Computed values

formula & case & theory & shortest bond from adsorbate I to surface Pt [Å] \\
\hline
atomic I adsorbed on Si-terminated PtSi(011) (axes b < a < c) precovered with 17.7 Pt per nm² & 1.58 nm² cell & rev-vdW-DF2 & 2.67 \\